{"compound": "the gas-phase reaction W(CO)5(NCMe) → W(CO)4(NCMe) + CO", "system": "NCMe: acetonitrile", "method": "a collision-limit estimate on r2SCAN-D4//PBE0-D3(BJ)", "remark": "not checked against measurements", "log10 of the upper limit to the high-pressure-limit rate constant (s⁻¹) at 200 °C": -2.2, "log10 of the upper limit to the high-pressure-limit rate constant (s⁻¹) at 300 °C": 1.4, "log10 of the upper limit to the high-pressure-limit rate constant (s⁻¹) at 400 °C": 3.9}
{"compound": "gas-phase reaction TiH(OMe)3 → Ti(OMe)3 + H", "method": "a collision-limit estimate on r2SCAN-D4//PBE0-D3(BJ)", "remark": "not checked against measurements", "log10 of the upper limit to the high-pressure-limit rate constant (s⁻¹) at 200 °C": -11.5, "log10 of the upper limit to the high-pressure-limit rate constant (s⁻¹) at 300 °C": -6.4, "log10 of the upper limit to the high-pressure-limit rate constant (s⁻¹) at 400 °C": -2.9}
{"compound": "the gas-phase reaction Fe(CO)4(PF3) → Fe(CO)4 + PF3", "method": "a collision-limit estimate on CCSD(T)//PBE0-D3(BJ)", "remark": "not checked against measurements; a ground state's spin is unsure; a large T1 diagnostic", "log10 of the upper limit to the high-pressure-limit rate constant (s⁻¹) at 200 °C": -1.2, "log10 of the upper limit to the high-pressure-limit rate constant (s⁻¹) at 300 °C": 2.6}
{"compound": "gas-phase reaction Cr(iPr-amd)3 → Cr(iPr-amd)2 + iPr-amd", "system": "iPr-amd: N,N'-diisopropylacetamidinato", "method": "a collision-limit estimate on PBE0-D3(BJ)", "remark": "not checked against measurements", "log10 of the upper limit to the high-pressure-limit rate constant (s⁻¹) at 300 °C": -1.8, "log10 of the upper limit to the high-pressure-limit rate constant (s⁻¹) at 400 °C": 1.8}
{"compound": "gas-phase reaction GaH2Me → GaHMe + H", "method": "a collision-limit estimate on PBE0-D3(BJ)", "remark": "not checked against measurements", "log10 of the upper limit to the high-pressure-limit rate constant (s⁻¹) at 200 °C": -18.9, "log10 of the upper limit to the high-pressure-limit rate constant (s⁻¹) at 300 °C": -12.7, "log10 of the upper limit to the high-pressure-limit rate constant (s⁻¹) at 400 °C": -8.3}
{"compound": "gas-phase reaction RhCp(CO)(NCMe) → RhCp(CO) + MeCN", "system": "NCMe: acetonitrile", "method": "a collision-limit estimate on ωB97M-V//PBE0-D3(BJ)", "remark": "not checked against measurements; a ground state's spin is unsure", "log10 of the upper limit to the high-pressure-limit rate constant (s⁻¹) at 200 °C": 4.4}
{"compound": "gas-phase reaction WOCl4(NH3) → WOCl4 + NH3", "method": "a collision-limit estimate on PBE0-D3(BJ)", "remark": "not checked against measurements", "log10 of the upper limit to the high-pressure-limit rate constant (s⁻¹) at 200 °C": 7.2, "log10 of the upper limit to the high-pressure-limit rate constant (s⁻¹) at 300 °C": 8.9, "log10 of the upper limit to the high-pressure-limit rate constant (s⁻¹) at 400 °C": 10.1}
{"compound": "gas-phase reaction BH3(py) → BH3 + pyridine", "system": "py: pyridine", "method": "a collision-limit estimate on CCSD(T)//PBE0-D3(BJ)", "remark": "not checked against measurements", "log10 of the upper limit to the high-pressure-limit rate constant (s⁻¹) at 200 °C": 2.9}
{"compound": "gas-phase reaction Cu(C5Me5)2 → Cu(C5Me5) + C5Me5", "method": "a collision-limit estimate on ωB97M-V//PBE0-D3(BJ)", "remark": "not checked against measurements; the functionals disagree widely", "log10 of the upper limit to the high-pressure-limit rate constant (s⁻¹) at 200 °C": -3.6, "log10 of the upper limit to the high-pressure-limit rate constant (s⁻¹) at 300 °C": 0.4, "log10 of the upper limit to the high-pressure-limit rate constant (s⁻¹) at 400 °C": 3.2}
{"compound": "gas-phase reaction Ga(Me-amd)3 → Ga(Me-amd)2 + Me-amd", "system": "Me-amd: N,N'-dimethylacetamidinato", "method": "a collision-limit estimate on r2SCAN-D4//PBE0-D3(BJ)", "remark": "not checked against measurements", "log10 of the upper limit to the high-pressure-limit rate constant (s⁻¹) at 200 °C": -15.9, "log10 of the upper limit to the high-pressure-limit rate constant (s⁻¹) at 300 °C": -9.4, "log10 of the upper limit to the high-pressure-limit rate constant (s⁻¹) at 400 °C": -4.9}